Calculated properties

* Mg3ZnO4 (Pm-3m): MACE-MPA-0 (machine-learned potential) energy relative to the composition-weighted average of MgO and ZnO in their Fm-3m forms -6.928 meV per atom